r2SCAN+rVV10 predicts that TiBr4 adsorbed on a full inhibitor layer of butanethiol (bound by BuSH → C4H9S* + ½ H2; 5.7 per nm²), less one molecule per cell, on bare (0001) face of ruthenium (cell footprint 1.57 nm²) (remark: it binds more strongly between the inhibitors; the adsorbed precursor is ionized, so this holds only at about one per cell) has a closest Br···H contact, Br of the molecule to H of an inhibitor of 2.85 Å, an elevation of the precursor's Ti above the highest non-hydrogen atom of the undisturbed layer of 0.7 Å and a Bader net charge of the adsorbate of -0.51 e.
r2SCAN+rVV10 gives TiBr4 adsorbed on a full inhibitor layer of aniline (bound by aniline → C6H6N* + ½ H2; 4.5 per nm²), less one molecule per cell, on clean TiN (100) facet (cell footprint 1.78 nm²) a closest Br···H contact, Br of the molecule to H of an inhibitor of 3.07 Å, an elevation of the precursor's Ti above the highest non-hydrogen atom of the undisturbed layer of 2.0 Å and a Bader net charge of the adsorbate of -0.28 e.